Simulation summary

## HF2⁻-induced Si-O bond cleavage of the Si(CH2SiH3)(OH)2-OSiH3 cluster (low-k film or silane monolayer model) in aqueous solution, 3 additional explicit H₂O, etchant at 1 mol L⁻¹, associative reaction path
ωB97M-V/SMD//B3LYP-D4 results
remark: this method missed its lab check
TS1 electronic energy relative to the free reactants (Si-F bond forms): -21.6 kJ mol⁻¹
ΔE_elec of the intermediate (adduct) vs. separated reactants: -37.2 kJ mol⁻¹
E_elec(TS2, Si–O breaking and H transfer) − E_elec(separated reactants): -14.5 kJ mol⁻¹

## Ge–Si bond cleavage in Ge(SiH3)2(OH)-SiH3 (SiGe cluster model) by HF2⁻ and NH4⁺ in aqueous solution, 3 additional explicit water molecules, 1 M preassociated etchant, direct pathway without adduct formation
ωB97M-V/SMD//B3LYP-D4 results
remark: this method missed its lab check; no saddle was found, so a constrained structure stands in for it
E(TS1) − E(separated reactants), Ge–F made and Ge–Si broken: 103.2 kJ mol⁻¹

## the aqueous oxidation of the In-P bond of InCl2(H2O)-PH2 (a cluster model of InP) by Br2, 3 further explicit waters, etchant at 1 mol/L, multistep oxidation
ωB97M-V/SMD//B3LYP-D4 results
remark: this method missed its lab check; no saddle was found, so a constrained structure stands in for it; includes the metal's uptake of water; the metal may hold too few waters
electronic energy of the first transition state relative to the separated reactants (P-Br forms and Br-Br breaks): -49.1 kJ/mol